First-principles data

monoclinic Ca₂PtTiO₆ [No. 14] / r2SCAN+rVV10 / crystal density: 6.19 g/cm³ / energy relative to competing phases: 18 meV per atom / E_coh per atom: 5.90 eV per atom
triclinic KHC₂O [No. 1] / r2SCAN+rVV10 / elastic shear modulus: 22 GPa / Young's modulus E: 56 GPa
trigonal FeSi₁₅H₁₄ [No. 143], substitutional manganese on the iron site (Mn_Fe) / the study of a defect (r2SCAN+rVV10, along one configuration coordinate) (remark: relaxed again to a c axis 6% shorter than its try's) / room-temperature linewidth of the acceptor emission band: 0.40 eV / HR factor of the defect: 3.4
cubic HfW₂O₈ [No. 198] / r²SCAN / area fraction of the dominant facet family in the Wulff shape: 40 % / ECS flatness: 1 / elongation of the equilibrium morphology: 1 / sphericity of the Wulff shape: 0.95 / formation energy at a particle size of 5 nm: -2.587 eV per atom
I-Cu2WS4 [I-42m], (001) surface / band alignment (HSE06, as a correction to r2SCAN+rVV10) / HSE06 driving force for photocatalytic H₂ evolution at pH 7: 0.03 eV / depth of the valence band edge below the water oxidation level at pH 7 with the HSE06 hybrid functional: 1.01 eV / lower of the HER and OER driving forces at pH 7 for the most stable facet (HSE06): 0.03 eV
orthorhombic LaAgO₃ [No. 62] / r²SCAN / incompressibility: 107 GPa
Sc5Zr11HgB30Bi [P3m1] / r2SCAN, for its lowest face / E_surf: 0.32 J m-2 / workfunction ϕ: 4.34 eV
orthorhombic ScTaC₂ [No. 62] / r²SCAN / magnetization M: 0.0 μB per atom
orthorhombic La₃Co₄Si₂B₂Br [No. 38] / r²SCAN / ΔH_f: -0.7 eV per atom
ZnCo2N2 [C2/m] / r²SCAN / average volume per atom: 12 Å3/atom
hexagonal Cd(SH)Cl [No. 186], (101̄0) surface, atoms: as cut / HSE06, as a correction to r2SCAN+rVV10 / ionisation energy calculated with HSE06: 7.59 eV / depth of the HSE06 conduction band minimum below the vacuum level: 3.91 eV
cubic Cu₅Ga₃Te₆I₂ [No. 217] / r2SCAN+rVV10 / incompressibility: 54 GPa
CdZnP4 [C2221] / r2SCAN+rVV10 / average volume per atom: 21 Å3/atom
orthorhombic Pd₅Cu₂Ga [No. 55] / r²SCAN / elastic shear modulus: 56 GPa / Young's modulus E: 151 GPa
tetragonal Zr₃SnO₈ [No. 115], (112) surface / r²SCAN / E_surf: 1.4 J m-2
monoclinic NaMgCd₃InO₆ [No. 5] / HSE06 / theoretical electronic band gap: 2.2 eV
La10Ru7Rh3Si10 [P-4m2] / r²SCAN / elastic shear modulus: 43 GPa / Young's modulus E: 108 GPa
tetragonal Pb₉TiO₁₁ [No. 75] / DD-r2SCANH with spin-orbit coupling / theoretical electronic band gap: 2.8 eV
orthorhombic NaSr₄Ir₁₂B₁₂ [No. 22] / r²SCAN / crystal density: 10.45 g/cm³ / energy relative to competing phases: 33 meV per atom / E_coh per atom: 6.37 eV per atom / electronic DOS g(E_F): 0.19 per eV per atom
monoclinic LiCa₂IBr₂ClF [No. 11] / r2SCAN+rVV10 / elastic shear modulus: 11 GPa / Young's modulus E: 29 GPa
monoclinic Ca₃La₂Te₂O₁₂ [No. 14] / r²SCAN / average volume per atom: 14 Å3/atom
ZrO2 [Pca21] / DD-r2SCANH with spin-orbit coupling / offset of the lowest direct gap above the band gap computed with DD-r²SCANH: 0.15 eV
trigonal MgF₂ [No. 162] / r²SCAN / crystal density: 3.23 g/cm³ / energy relative to competing phases: 40 meV per atom / E_coh per atom: 4.95 eV per atom [lab value: MgF2 (P42/mnm): cohesive energy 363.7 kcal/mol (298 K); MgF2 (tetragonal, P42/mnm): density 3.177 g/cm³ (single crystal, 298 K)]
Mn2Si3 [P-4c2] / r²SCAN / max. atomic moment: 2.46 Bohr magnetons / μ_0M: 0.37 T / absolute value of the spin polarization at E_F: 100 % / energy by which FM order is favored over the best competing order: 18 meV per magnetic atom